Calculated properties

DFT-PBEsol predicts that the silicon interstitial in sapphire (aluminum oxide) (in the q = +2 charge state) has a d(Si–O) for the 3 closest O atoms of 1.68 angstrom, a k_stretch(Si–O) for the 3 nearest O atoms of 19.5 eV/Å², a d(Si–Al) to the closest Al atom of 2.21 angstrom and a Si–Al stretching force constant for the nearest Al atom of 18.0 eV/Å². DFT-HSE06 gives a silicon-on-oxygen substitution in β-gallium(III) oxide (neutral defect, Si relaxed away from the ideal threefold O position shared by two Ga-centered tetrahedra) a minimum silicon–oxygen separation within the combined coordination environment of Si and its starting site of 1.78 angstrom, a Si–O bond-stretching force constant (closest O atom among the neighbours of Si and of its original site) of 11.8 eV/Å², a Si–Ga distance for the 3 nearest Ga atoms among the neighbors of Si and of its initial site of 2.22 angstrom and a spring constant for stretching between silicon and each of the 3 closest gallium atoms adjacent to it or to its initial position of 14.7 eV/Å².